[PW91] AuCu3-type ScIn3 (remark: doubtful): mean Fermi speed = 5.794 10⁵ m/s
[PBEsol+U] GdYGe2 (Amm2), (010) surface, 4.3 Å film: maximum site-projected spin moment = 7.080 μB